{"compound": "Rh₂TaSi", "space_group": "I4/mmm, #139", "method": "r2SCAN meta-GGA", "reflectance (450 nm) [%]": 50, "reflectance (550 nm) [%]": 52, "reflectance (633 nm) [%]": 50, "reflectance (650 nm) [%]": 50}